Task: estimate the SevenNet-l3i5 (machine-learned potential) result for PtCu<sub>3</sub>Al<sub>3</sub> (No. 160).
Answer: V/N 13.8 Å³/atom

Task: estimate the HSE06 result for InGaS<sub>3</sub> (No. 169).
Answer: V/N 24.1 Å³/atom

Q: What does PBEsol give for V<sub>3</sub>NP (No. 140)?
A: The V/N is 11.1 Å³/atom.

Task: estimate the PBEsol result for V<sub>8</sub>Hg (No. 139).
Answer: V/N 13.7 Å³/atom